crystal & space group & system & theory & calculated energy band gap [eV] & measured \\
\hline
Y$_{3}$LuO$_{6}$ & P3m1, #156 & on the lattice of La3LuO6 & DFT-HSE06 & 4.96 & - \\
ordered SrS$_{0.8}$Se$_{0.2}$ & C2/m, #12 & - & DFT-HSE06 & 3.23 & - \\
InGaAlN$_{3}$ & P3m1, #156 & -3% biaxial strain in the (11-20) plane & DFT-HSE06 & 2.07 & - \\
Ga$_{2}$AlPAs$_{2}$ & I$\bar{4}$m2, #119 & +1.6% biaxial strain in the (001) plane & BEEF-vdW & 0.84 & - \\
BeCdSe$_{2}$ & Cm, #8 & at 1 GPa & GW (G0W0@HSE06) & 3.02 & - \\
ordered VS$_{1.5}$Te$_{0.5}$ & P3m1, #156 & on the lattice of Ge2S3Te & HSE12s & 0.00 & - \\
Pd4Te3Se5 & P3m1 & - & DFT-PBEsol & 0.00 & - \\
NaLiH$_{2}$S$_{2}$ & C2, #5 & - & DFT-HSE06 & 4.51 & - \\
KRuF$_{6}$ & P312, #149 & - & DD-RSH-CAM & 9.34 & - \\
SnPS$_{3}$ & R$\bar{3}$, #148 & -3% uniaxial strain along [11-20], other dimensions held & GW (G0W0@PBE) & 2.08 & - \\
Au3Cu & Pm-3m & -1.5% uniaxial strain along [111] & TASK & 0.00 & unstrained Au3Cu (ordered L1_2, Pm-3m): band gap = 0 eV (metallic, no gap) \\
Cs$_{2}$K$_{2}$Cd$_{4}$As$_{3}$P & Cm, #8 & - & DFT-r2SCAN & 0.31 & - \\